First-principles data

When a vanadium-for-carbon substitution in zinc blende carborundum (defect charge +1, spin moment 2 μB, off-center V in a vacancy-interstitial-like configuration) is calculated with r2SCAN + T-matrix (remark: not checked against measurements; the defect's scattering is probably a little low; a charged defect's resonance can depend on the cell's size; leaves out scattering by the defect's spin or reorientation), the lowest resonant phonon-scattering frequency (sharp or broad, from the scattering phase shifts) is 3.8 THz.